Calculated properties

[r²SCAN+rVV10] Fe₃Al₂Si₄(010) (Cmcm)/InAs(110) (F4̄3m) interface: shortest interatomic distance across the interface = 2.39 angstrom, interface dipole (ID) = -0.149 eV
[r²SCAN+rVV10] Ag(100) (Fm3̄m)/AgLaOS(102) (P4/nmm) interface: shortest interatomic distance across the interface = 2.28 angstrom, interface dipole (ID) = 0.304 eV
[r²SCAN+rVV10] TaMoN(001) (P4/nmm)/ZnAl₂Te₄(100) (I4̄) interface: shortest interatomic distance across the interface = 2.83 angstrom, interface dipole (ID) = -2.68 eV
[r²SCAN+rVV10] Ca(100) (Fm3̄m)/C(100) (Fd3̄m) interface: shortest interatomic distance across the interface = 2.40 angstrom
[r²SCAN+rVV10] NiAl(110) (Pm3̄m)/CaZrO₃(001) (Pnma) interface: shortest interatomic distance across the interface = 1.81 angstrom, interface dipole (ID) = 1.65 eV
[r²SCAN+rVV10] Y₂C(0001) (R3̄m)/Cu₂CdSiS₄(010) (Pmn2₁) interface: shortest interatomic distance across the interface = 2.72 angstrom, interface dipole (ID) = -0.396 eV
[r²SCAN+rVV10] Fd-3m LiZn(110) on P42/mnm TiO2(110), fit 2: shortest interatomic distance across the interface = 1.82 angstrom, interface dipole (ID) = -1.12 eV
[r²SCAN+rVV10] I4/mcm Zr2Ni(110) on P63/mmc MoSe2(0001): shortest interatomic distance across the interface = 2.68 angstrom, interface dipole (ID) = -1.02 eV
[r²SCAN+rVV10] HgIn(101̄4) (R3̄m)/RbTbSe₂(112̄0) (R3̄m) interface, fit 2: shortest interatomic distance across the interface = 2.78 angstrom, interface dipole (ID) = 1.11 eV
[r²SCAN+rVV10] P42/mnm TaO2(100) on I-42m Cu2CdSnTe4(101): shortest interatomic distance across the interface = 2.02 angstrom, interface dipole (ID) = 0.0406 eV
[r²SCAN+rVV10] Ti₃B₄(001) (Immm)/NaF(100) (Fm3̄m) interface: shortest interatomic distance across the interface = 1.92 angstrom, interface dipole (ID) = 2.98 eV
[r²SCAN+rVV10] Ta(110) (Im3̄m)/BeO₂H₂(101) (P2₁2₁2₁) interface, fit 2: shortest interatomic distance across the interface = 1.97 angstrom, interface dipole (ID) = 1.66 eV
[r²SCAN+rVV10] Pm-3n W(111) on R3m InSe(0001): shortest interatomic distance across the interface = 2.55 angstrom, interface dipole (ID) = -0.729 eV
[r²SCAN+rVV10] R-3m PtCoO2(0001) on Pnma LaInO3(110), fit 2: shortest interatomic distance across the interface = 1.97 angstrom, interface dipole (ID) = 0.639 eV
[r²SCAN+rVV10] Cu(111) (Fm3̄m)/BiI₃(0001) (R3̄) interface: shortest interatomic distance across the interface = 2.86 angstrom, interface dipole (ID) = 0.647 eV
[r²SCAN+rVV10] Pt(100) (Fm3̄m)/La₂Pd₂O₅(100) (P4₂/m) interface, fit 2: shortest interatomic distance across the interface = 2.02 angstrom, interface dipole (ID) = 1.94 eV
[r²SCAN+rVV10] Fm-3m ZrC(100) on I23 Bi12GeO20(100): shortest interatomic distance across the interface = 2.13 angstrom, interface dipole (ID) = -0.171 eV
[r²SCAN+rVV10] Al(111) (Fm3̄m)/PdP₂O₆(010) (Pmna) interface, fit 2: shortest interatomic distance across the interface = 1.84 angstrom
[r²SCAN+rVV10] Pt(110) (Fm3̄m)/TlBiTe₂(0001) (R3̄m) interface: shortest interatomic distance across the interface = 2.56 angstrom, interface dipole (ID) = 1.86 eV
[r²SCAN+rVV10] Ti(0001) (P6₃/mmc)/Ba₂CaWO₆(101) (I4/m) interface: shortest interatomic distance across the interface = 1.95 angstrom, interface dipole (ID) = 4.59 eV
[r²SCAN+rVV10] Zr(0001) (P6₃/mmc)/LaYO₃(100) (Pnma) interface: shortest interatomic distance across the interface = 2.06 angstrom, interface dipole (ID) = 2.59 eV
[r²SCAN+rVV10] FeAl₆(001) (Cmcm)/LaScO₃(001) (Pnma) interface: shortest interatomic distance across the interface = 1.79 angstrom, interface dipole (ID) = 1.74 eV
[r²SCAN+rVV10] Fm-3m Ag(111) on Cmc21 Al4CO4(110): shortest interatomic distance across the interface = 2.25 angstrom, interface dipole (ID) = -0.153 eV
[r²SCAN+rVV10] NbAu₂(101̄0) (P6/mmm)/Sr₃SiO₅(101) (P4/ncc) interface: shortest interatomic distance across the interface = 1.88 angstrom, interface dipole (ID) = 2.40 eV
[r²SCAN+rVV10] I4/m Nb4N5(100) on P63mc InN(0001)B, fit 2: shortest interatomic distance across the interface = 1.83 angstrom, interface dipole (ID) = -1.83 eV
[r²SCAN+rVV10] C2/m Nb6C5(11-1) on Pm-3m LaAlO3(110): shortest interatomic distance across the interface = 2.11 angstrom, interface dipole (ID) = 0.484 eV
[r²SCAN+rVV10] Pm-3m PrCd(100) on I-42d ZnSnAs2(100): shortest interatomic distance across the interface = 2.75 angstrom, interface dipole (ID) = -1.04 eV
[r²SCAN+rVV10] ZrN(100) (Fm3̄m)/Zn₃Mo₂O₉(102̄) (P2₁/m) interface: shortest interatomic distance across the interface = 2.01 angstrom, interface dipole (ID) = -2.49 eV
[r²SCAN+rVV10] Au(111) (Fm3̄m)/AlSb(110) (F4̄3m) interface, fit 3: shortest interatomic distance across the interface = 2.50 angstrom, interface dipole (ID) = 0.650 eV
[r²SCAN+rVV10] Pb(100) (Fm3̄m)/BeSe(110) (F4̄3m) interface: shortest interatomic distance across the interface = 3.55 angstrom, interface dipole (ID) = -0.172 eV
[r²SCAN+rVV10] Ti₃AlN(110) (Pm3̄m)/MnF₂(100) (P4₂/mnm) interface: shortest interatomic distance across the interface = 1.98 angstrom, interface dipole (ID) = -0.954 eV
[r²SCAN+rVV10] Co₂Al₉(101) (P2₁/c)/Cu₂O(111) (Pn3̄m) interface: shortest interatomic distance across the interface = 1.78 angstrom, interface dipole (ID) = -0.471 eV